Within DFT (PBEsol), a (100)-oriented La5 Mg6 Sr1 surface [Immm] (d_slab = 8.3 Å) is found to have an E_vac − EF of 3.2 eV.

Within DFT (PBEsol), the (010) surface of Ca2Mn2P2N [C2/m] (9.2 Å film) is found to have an E_vac − EF of 3.9 eV.

a (11-20)-oriented Al5 Co1 Cu1 surface [R3m] (d_slab = 5.6 Å) was studied in optPBE-vdW, where its E_vac − EF equals 4.4 eV.

Within r2SCAN+SOC, a neutral Te vacancy (site 1 of 4) in BeZnTe2 [Cm] (32-atom cell, from the pure elements) (remark: doubtful: it includes the strain energy of another functional's geometry) is found to have an E_f of 3.5 eV.

The point defect Ag_Ti (6-fold site) in Cu2 O1 Ti4 [Fd-3m] (1 in every 16 substituted) was studied in HSE06 hybrid DFT, where its DOS within ~0.4 eV of EF equals 0.396 states/eV per atom, its degree of spin polarisation around EF equals -4.42 %, its net spin magnetisation per cell equals 10.3 μB and its highest spin moment of any atom equals 0.498 μB.

Br1 I2 Na3 [I4/mmm] was studied in HSE06 hybrid DFT, where its calculated band gap Eg equals 4.7 eV.

Within HSE06 hybrid DFT, the point defect Pb_Mg in In1 La2 Mg1 N1 [P4/mmm] (1 in every 6 substituted) is found to have a substitutional energy of 0.5 eV.

Within HSE06 hybrid DFT, C1 N4 Si2 [Pc] is found to have a calculated widest DOS gap near the Fermi level EF of 5.785 eV and a calculated energy of the lowest unoccupied state relative to the highest occupied state of 5.785 eV.

Within r2SCAN meta-GGA, a neutral Cu interstitial in MgZrSi2O7 [C2] (33-atom cell) is found to have a maximum host-atom displacement of 0.787 Å.

The (11-20) surface of V6WO12 [R-3] (8.9 Å film) was studied in DFT (PBEsol), where its surface energy γ equals 1.0 J m-2.

Li3PdGa2Al3 [P-62m] was studied in HSE06 hybrid DFT, where its DOS within ~0.4 eV of EF equals 0.252 states/eV per atom.

Within HSE06 hybrid DFT, the (101) surface of silver mercuric iodide (Ag2HgI4) [I-42m] (d_slab = 17.0 Å) is found to have a surface energy γ of 0.1 J m-2.